First-principles data

| crystal | space group | system | theory | volume change [%] |
|---|---|---|---|---|
| C24H10F24N10Rh2 | P-1, no. 2 | at 0.5 GPa | rVV10 | -3.591 |
| Pb7STe6 | R-3m, no. 166 | at 8 GPa | DFT-r2SCAN | -12.63 |
| Sr2HfTiO6 | P4/mmm | at 10 GPa | DFT-HSE06 | -4.796 |
| Xe | P6_3/mmc, no. 194 | at 4 GPa | HSE06+D3 | -40.50 |
| ordered Sn1.5Si1.5Pb | P3m1, no. 156 | at 4 GPa | DFT-r2SCAN | -6.699 |
| Y2Sc2O | P4/mmm | at 6 GPa | DFT-r2SCAN | -7.499 |
| As10Te3 | R-3m, no. 166 | at 3 GPa | r²SCAN+D3(BJ) | -6.347 |
| BaAu2Al2 | P4/nmm, no. 129 | at 2 GPa | DFT-r2SCAN | -2.566 |
| trilayer nickelate La4Ni3O8 | - | at 8 GPa | DFT-r2SCAN | -4.700 |
| SnSi6C2Ge5 | R3m, no. 160 | at 1.5 GPa | DFT-r2SCAN | -1.525 |
| KZnCoH6 | P312, no. 149 | at 5 GPa | DFT-PBEsol | -10.09 |
| HfTaV2O6 | R3, no. 146 | at 5 GPa | DFT-r2SCAN | -2.486 |
| CuAl2-type Cr2B | - | at 4.5 GPa | DFT-r2SCAN | -1.390 |
| CsPbCO3H | P-6m2, no. 187 | at 3 GPa | DFT-r2SCAN | -5.909 |
| Pb4SnS3Se2 | I4/mmm | at 1 GPa | DFT-r2SCAN | -1.744 |
| InGa2TeSe2 | P3m1, no. 156 | at 1 GPa | HSE06+D3 | -4.576 |
| Y3Ir2AgIn3 | P-62m | at 2 GPa | DFT-r2SCAN | -1.857 |
| NiCu10Al3 | P3m1, no. 156 | at 16 GPa | DFT-r2SCAN | -8.469 |
| ordered Zr0.2Ti0.8Se2 | P-3m1, no. 164 | at 2 GPa | r²SCAN+D3(BJ) | -5.111 |
| Sn5SiC4 | R3m | at 4 GPa | r²SCAN+rVV10 | -4.389 |
| BaAl2Ga2O7 | P6_3/m, no. 176 | at 4.5 GPa | DFT-HSE06 | -2.631 |
| Sc4IrAg2Zn | R-3m, no. 166 | at 8 GPa | DFT-r2SCAN | -6.511 |
| MgMnRu4Ga2 | P4/mmm | at 7.5 GPa | DFT-PBEsol | -3.265 |
| Hf2Zr5C3N4 | R3m, no. 160 | at 4 GPa | DFT-r2SCAN | -1.524 |
| NiSb4Te7 | P-3m1, no. 164 | at 4 GPa | r²SCAN+rVV10 | -8.634 |
| Ba3Au2Zn2P4 | P-3m1, no. 164 | at 8 GPa | DFT-r2SCAN | -9.411 |
| XeF2 | I4/mmm, no. 139 | at 2 GPa | HSE06+D3 | -14.09 |
| HfWCSi | R3m, no. 160 | at 20 GPa | DFT-r2SCAN | -8.003 |
| AuVS2 | R-3m, no. 166 | at 10 GPa | DFT-r2SCAN | -8.524 |
| YCuSi | P4/nmm, no. 129 | at 3 GPa | DFT-r2SCAN | -2.791 |
| Zr3InN2 | P6_3/mmc, no. 194 | at 8 GPa | DFT-r2SCAN | -4.192 |
| NiAs-type IrSn | - | at 12 GPa | DFT-r2SCAN | -5.878 |